With r2SCAN on r2SCAN+rVV10 geometries, we obtain for a Ga atom (in C2H6GaO; bonded to O and C, and to 2 O of the surface) of the adsorbed product of the step O-GaMe2* + N2O → O-GaMe(OMe)* + N2 (earlier: GaMe3 binds at O-H and loses Me as CH4) on hydroxylated β-Ga2O3(010), with 5.8 terminal OH and 5.8 bridging OH per nm² (coverage 0.73 per nm²) (remark: the product may have lower forms) a ground-state QTAIM charge of Ga of 1.68 e, a Q_Bader of Ga (final state, incl. core-hole charge) of 2.04 e and an increase in the adsorbate's Bader electron population with the core hole (an overestimate of the charge transfer) of 0.32.